Calculated properties

* monoclinic Hf₀.₅Zr₀.₅O₂ (P21/c) alloyed with Sr and Ta at 6.25% and 12.5% of the metal sites, respectively, fully relaxed Hf₁₃Zr₁₃Ta₄Sr₂O₆₄ supercell, one special quasi-random structure: r2SCAN+rVV10 effective coordination of Ta atoms 6.3, average bond length of Ta 2.035 Å, effective coordination of Hf atoms 6.6, average bond length of Hf 2.127 Å, effective coordination of Zr atoms 6.7, average bond length of Zr 2.140 Å